Q: What does DFT (PBEsol) give for the (11-20) surface of AuCu3Sn2Bi2 [P3m1] (8.6 Å film)?
A: The surface energy is 0.8 J/m2.

Task: estimate the HSEsol result for the (001) surface of WMoIrAg [Pmma] (9.8 Å film).
Answer: calculated band gap 0.0 eV